| Compound | Case | Method | Remark | Maximum PF/τ at 300 K [×10¹⁰ W/(m K² s)] | Maximum PF/τ at 600 K [×10¹⁰ W/(m K² s)] | Maximum PF/τ at 900 K [×10¹⁰ W/(m K² s)] |
|---|---|---|---|---|---|---|
| wurtzite CuH | p-type carriers | r²SCAN with spin–orbit coupling | The undoped crystal's own electrons and holes change the coefficient by 10 μV/K or more up to 10¹⁸ per cm³ at 600 K and up to 10¹⁹ at 900 K, and the second set's often at heavier doping and lower temperature too. Those values hang on the gap, and on giving electrons and holes the same relaxation time. r2SCAN usually makes a gap too narrow. HSE06 gives these bands a gap of 1.46 eV | 20 | 71 | 130 |